First-principles data

With r2SCAN, we obtain for RbSrTiNbO6 [Pmn21, no. 31] a formation energy of -3.07 eV/atom.

With r2SCAN, we obtain for gold thallium antimonide (AuTlSb) [Pnma, no. 62] a formation energy of -0.03 eV/atom.

With r2SCAN, we obtain for scandium nickel germanide (ScNiGe2) [Cmcm, no. 63] a formation energy of -0.57 eV/atom.

With r2SCAN, we obtain for SrZn2Sn2 [P4/nmm] a formation energy of -0.40 eV/atom.